Simulation summary

We ran rev-vdW-DF2//r²SCAN+rVV10 on dicarbonyl(cyclopentadienyl)cobalt adsorbed on amorphous SiO2 with 4.1 OH per nm² (1.45 nm² cell) (remark: not checked against measurements; one patch of a glass that a learned potential made; the slab has a lower form) and found that its molecular adsorption energy (negative if bound) is -0.83 eV.